Calculated properties

initially bare anatase TiO2(001), after replacing 7.0 O per nm² by 2 F each, 1.28 nm² cell by r2SCAN+rVV10 (remark: from a provisional projection; the starting surface has a lower form) → mean F-Ti ICOHP (added F bonded to 1 Ti) -6.67 eV, mean F-Ti bond order ICOBI (added F bonded to 1 Ti) 1.00